| crystal | symmetry | method | remark | total magnetic moment per atom [μB per atom] |
|---|---|---|---|---|
| CoU₂O₆ | C2/c | r²SCAN+U | the magnetic order is undecided | 0.56 |
| Th₆Tl₂C | Fm3̄m | r²SCAN+rVV10 | - | 0.00 |
| Cs₂PdI₂Cl₄ | I4/mmm | hybrid DFT (HSE06) | - | 0.00 |
| Mn₂O₃F | Cmcm | r²SCAN+rVV10 | - | 0.00 |
| Au3TaSe4 | P-43m | r²SCAN+rVV10 | - | 0.00 |
| Mg(BF4)F | Cmc21 | r²SCAN+U | - | 0.00 |
| Zr₂Cu | P6₂22 | DFT (r2SCAN) | the magnetic order is undecided | 0.06 |
| GdPaPt2 | Pmmn | DFT (r2SCAN) | - | 0.00 |
| ZrBr | C2/m | DFT (PBE) | - | 0.06 |
| SmZnGe | P63/mmc | DFT (PBE) | 4f moments left out | 0.00 |
| Eu(OH)Br2 | P21/m | DFT (r2SCAN) | the magnetic order is undecided | 1.20 |
| Eu₃Au₂ | R3̄ | DFT (r2SCAN) | - | 4.45 |